DFT results

We ran optB86b-vdW on r2SCAN geometries on interstitial Cr in Ti2AlN (P63/mmc) and found that its magnetic moment on the Cr atom is 1.45 μB.